DFT-HSE06 run on O vacancy near the interfaces of ZrO2 over SiO2 on Si(001), d = 1.7 Å into a-SiO2 from the second SiO2–ZrO2 interface (#3), 2 Si nearest neighbours (remark: one site in one model; shallow levels aren't counted; includes a wider rearrangement of the stack) finished: stable charge with the Fermi level at the VBM of Si = 2 e, stable charge with the Fermi level at the CBM of Si = 0.00 e
DFT-HSE06 run on an N vacancy with added Cl near the interface of Si2N2O on Si(001), 0.2 Å into the Si from interface 1 (remark: one site in one model; shallow levels aren't counted) finished: stable charge with the Fermi level at the VBM of Si = 2 e, stable charge with the Fermi level at the CBM of Si = 0.00 e